| Formula | Space group | Theory | Volume [Å³ per atom] |
|---|---|---|---|
| Tl2Hg7Te10 | P-4m2 | GGA-PBE | 37.8 |